- Ag2Bi2Al2S3Cl8 (P-62c): r2SCAN+rVV10 and r2SCAN 11 component of the elastic stiffness tensor in Voigt notation 44.8 GPa, 12 component of the elastic stiffness tensor in Voigt notation 30.4 GPa, 13 component of the elastic stiffness tensor in Voigt notation 9.5 GPa, 33 component of the elastic stiffness tensor in Voigt notation 39.0 GPa, 44 component of the elastic stiffness tensor in Voigt notation 7.2 GPa